Computed values

1. (100) orthorhombic TaZrN3 surface (#62), film thickness 11.4 Å: r²SCAN+rVV10+SOC ionization potential 5.75 eV
2. GeSSe, sheet: r2SCAN meta-GGA (remark: doubtful) ionization potential 4.80 eV
3. KTlI2 (R-3m), (11-20) surface, 7.4 Å film: DFT (PBEsol) ionization potential 4.94 eV
4. (100) orthorhombic SnLa2Se5 surface (#55), film thickness 4.0 Å: r2SCAN meta-GGA ionization potential 6.19 eV